With r²SCAN+U, we obtain for a neutral O vacancy in Sc2WO6 (space group P2/c) a change in net magnetic moment per vacancy of 2 Bohr magnetons.
With DFT-HSE06, we obtain for AgBSe2 (space group I-42d, #122) a theoretical min. direct gap of 2.56 eV and a theoretical band gap with SOC of 2.52 eV.
Calculations on NaTaSe2 (space group P-6m2, #187) with r²SCAN+rVV10 yield a crystallographic density Dx of 7.49 g/cc, a formation energy with respect to competing phases of 33 meV/atom and a crystal binding energy relative to isolated atoms of 4.79 eV per atom.
With r²SCAN, averaged at 300 K, over all directions, we obtain for SrCa4O5 (space group I4/m, #87) an avg. mh* of 1.33 m_e.
With DFT-r2SCAN, we obtain for Na3Lu4YAg2O10 (space group R-3m, #166) a mean atomic volume of 14.3 Å³ per atom.
Calculations on GdCo3B2 (space group P6/mmm, #191) with DFT-r2SCAN yield a theoretical bandgap energy of 0.00 eV.
With the study of adsorption in HSE06 (starting from r²SCAN's structures), we obtain for Nb4Al2C3(0001) (space group P6_3/mmc, #194) a HSE06-calculated hydrogen adsorption energy ΔE_H of -0.55 eV.
Calculations on TiFeIrGa (space group F-43m, #216) with r²SCAN+rVV10 yield a bulk modulus B of 208 GPa.
Calculations on Ba2SrUO6 (space group Fm-3m, #225) with DFT-HSE06 yield a mean atomic volume of 17.6 Å³ per atom.
With the study of doping limits (r²SCAN+rVV10, against HSE06's band edges), we obtain for CsYAc2Sb2Te2 (space group R-3m, #166) a p-type pinning level E_pin − E_VBM of 0.08 eV and a depth of the n-type pinning level below the bottom of the conduction band of -0.90 eV.
Calculations on RaO2 (space group I4/mmm) with DFT-r2SCAN yield a formation energy from the elements of -1.97 eV per atom.
Calculations on antiperovskite Ni3InN with r²SCAN+rVV10 yield a formation energy from the elements of -0.17 eV per atom.
With DFT-r2SCAN, we obtain for Pt3PbSb2 (space group Cmcm, #63) a formation energy from the elements of -0.39 eV per atom.
With a learned potential, on slabs that it relaxed and DFT didn't, we obtain for scheelite LiYF4 a ⟨γ⟩_Wulff (MLIP-relaxed slabs, not DFT-relaxed) of 0.71 J/m², a percentage area of the dominant form in the equilibrium habit, from slabs optimised with a machine-learned interatomic potential and not DFT of 57 %, a flatness of the equilibrium crystal shape from slabs relaxed with a machine-learning potential rather than DFT of 1, an equilibrium morphology elongation (slabs optimised with an ML potential, not with DFT) of 1.13 and a Wulff shape sphericity (MLIP-relaxed slabs, no DFT relaxation) of 0.93.
Calculations on HgWO4 (space group Pca2_1, #29) with r²SCAN+rVV10 yield a crystallographic density Dx of 9.11 g/cc and a crystal binding energy relative to isolated atoms of 5.16 eV per atom. In experiments on HgWO4 (monoclinic, C2/c), the density is 9.212 g/cm³.
With DFT-r2SCAN, we obtain for Mn32Co31 (space group Im-3m, #229) a mean atomic volume of 11.6 Å³ per atom.
Calculations on Sc11Ni8Bi11 (space group C2, #5) with r²SCAN+rVV10 yield a net magnetic moment μ of 0.00 μB/atom.
With RPBE, we obtain for SrLaSiO3N(001) (space group Pnma, #62) a DFT-RPBE adsorption energy E_ads of H of 0.78 eV, a ΔE_H2O* (RPBE) of -0.52 eV and a H adsorption energy minus H2O adsorption energy (RPBE) of 1.30 eV.
Calculations on Ga23Si2As12P11 (space group P3m1, #156) (anion: P) with DFT-HSE06 yield a ΔE_rxn for hydrolytic decomposition yielding PH3 of -1.03 eV per H₂O.
Calculations on SrTh5Sb3 (space group I4/mmm, #139) with r²SCAN+rVV10 yield a flatness of the Wulff polyhedron of 1.58, a proportion of the equilibrium particle surface occupied by the dominant facet type of 41 %, a Wulff-averaged surface energy of 0.98 J/m², a ΔEf (5 nm particle) of -0.505 eV per atom and a particle sphericity from the Wulff construction of 0.88.
With DFT-r2SCAN, we obtain for Sc8C5F3 (space group P-4m2, #115) a theoretical bandgap energy of 0.00 eV.
Calculations on InAlTe2(10-13) (space group P6_3mc, #186) with DFT-r2SCAN (remark: may be polar) yield a surface energy σ of 0.43 J/m².
Calculations on the (110) surface of BaSrAl2Ge2N6 (space group Pmc21) with G0W0 from r²SCAN, with the vacuum from r²SCAN (remark: about 1.1 eV more on a face of like energy) yield a G₀W₀ ionisation potential (IP) of 3.63 eV and a G0W0 electron affinity of 0.00 eV.
Calculations on V_O (q = 0) in Mg4W3TeO16 (space group P2, #3) (O-rich limit) with DFT-HSE06 yield an energy of formation of 2.24 eV.
With G0W0 from r²SCAN, we obtain for NaLaTe2 (space group R-3m) a quasi-particle gap from single-shot GW of 2.41 eV.
With r²SCAN+rVV10, we obtain for CsLaSi2Te2O12 (space group P-3, #147) a net magnetic moment μ of 0.00 μB/atom.
Calculations on Zr10As11 (space group P-6m2, #187) with DFT-r2SCAN yield a crystallographic density Dx of 6.52 g/cc, a formation energy with respect to competing phases of 53 meV/atom, a crystal binding energy relative to isolated atoms of 5.44 eV per atom and a total DOS at the Fermi energy of 0.37 per eV per atom.
Calculations on InGaO3 (space group R3m, #160) with DFT-HSE06 yield a theoretical min. direct gap of 3.33 eV and a theoretical band gap with SOC of 3.11 eV. Experimentally, InGaO3 (β-Ga2O3 type, C2/m) has a band gap of 3.3 eV (approximate).
With DFT-r2SCAN, we obtain for La2InAlTa2O10 (space group C2/c, #15) a crystallographic density Dx of 7.15 g/cc, a formation energy with respect to competing phases of 76 meV/atom and a crystal binding energy relative to isolated atoms of 6.81 eV per atom.
Calculations on Co4(TeO6)(TeO3)2 (space group P-1) with r²SCAN+U+rVV10 yield a bulk modulus B of 62 GPa.
With DFT-r2SCAN, we obtain for BeRh2O4(310) (space group Pnma, #62) a surface energy σ of 2.28 J/m².
Calculations on the (011) surface of CsAgZrTe2S (space group P21/m) with r²SCAN+rVV10 yield a surface energy σ of 0.48 J/m².